Calculated properties

Q: What does r2SCAN+SOC give for KSbF5 in Cm?
A: The valence-band spin splitting is 1 meV and the conduction-band spin splitting is 0.00 meV.

Task: estimate the r2SCAN+U result for Sr<sub>2</sub>FeAlO<sub>5</sub> in Cmc2<sub>1</sub>.
Answer: electric field gradient V<sub>zz</sub> at Fe 4.75 ×10²¹ V/m², EFG asymmetry parameter η at the Fe site 0.27, electric field gradient V<sub>zz</sub> at Al 2.03 ×10²¹ V/m², EFG asymmetry parameter η at the Al site 0.08, abs(C<sub>Q</sub>) for Al 7.20 MHz and highest zero-field quadrupole resonance frequency of the Al nuclei 2.16 MHz

Q: What does r2SCAN+U give for Bi<sub>2</sub>CoFeO<sub>6</sub> in P4mm?
A: The electric field gradient V<sub>zz</sub> at Co is 16.6 ×10²¹ V/m², the EFG asymmetry parameter η at the Co site is 0.00, the abs(C<sub>Q</sub>) for Co is 168 MHz, the highest zero-field quadrupole resonance frequency of the Co nuclei is 36.1 MHz, the electric field gradient V<sub>zz</sub> at Fe is -6.31 ×10²¹ V/m² and the EFG asymmetry parameter η at the Fe site is 0.00.

Q: What does DFT (r2SCAN) give for CrRhPt2 in I-4m2?
A: The electronic density of states N(E<sub>F</sub>) with SO coupling is 1.03 per eV per atom and the E<sub>coh</sub> (SOC) is 5.01 eV/atom.

Task: estimate the r2SCAN+rVV10 result for La<sub>4</sub>SnP<sub>2</sub> in I-42d.
Answer: computed band gap with SOC 0.00 eV

Task: estimate the r2SCAN+U result for LaCrSeO<sub>6</sub> in P-31c.
Answer: Se–O nearest-neighbor distance 1.81 Å, Cr–O nearest-neighbor distance 1.97 Å and La–O nearest-neighbor distance 2.44 Å

Task: estimate the r2SCAN+rVV10 result for BaSmAuTe<sub>3</sub> in Cmcm.
Answer: Au–Te nearest-neighbor distance 2.77 Å, Sm–Te nearest-neighbor distance 3.11 Å and Ba–Te nearest-neighbor distance 3.47 Å

Task: estimate the r2SCAN shifted to the HSE06 gap+SOC result for K<sub>6</sub>CaI<sub>8</sub> in Fm-3m.
Answer: direct absorption onset at α = 10 μm⁻¹ 5.42 eV, optical absorption coefficient for vertical transitions at a wavelength of 589 nm 0.00 per μm and η<sub>max</sub> of an ideal 0.5 μm thick solar cell (direct transitions only) 0.0 %

Task: estimate the DFT (r2SCAN) result for Ba<sub>2</sub>MgSn in Fm-3m.
Answer: bulk modulus 24 GPa

Q: What does DFT (r2SCAN) give for the 119Sn Mössbauer spectrum of Nb4SnGeC2 in P-6m2?
A: The Sn isomer shift δ (vs. CaSnO<sub>3</sub> or SnO<sub>2</sub>) is 1.97 mm/s, the Sn Mössbauer ΔE<sub>Q</sub> is 2.09 mm/s, the electric field gradient V<sub>zz</sub> at Sn is -25.2 ×10²¹ V/m² and the EFG asymmetry parameter η at the Sn site is 0.00.

Task: estimate the DFT (r2SCAN) result for ScMnRh2 in P4/mmm.
Answer: imaginary part of the interband dielectric function at 3 eV 12 and imaginary part of the interband dielectric function at 5 eV 12

Task: estimate the DFT (r2SCAN) result for Y2AgZn7 in P-4m2.
Answer: CIELAB lightness L* 82, a* (CIELAB colour) 6, CIELAB b* 18 and chroma C* 19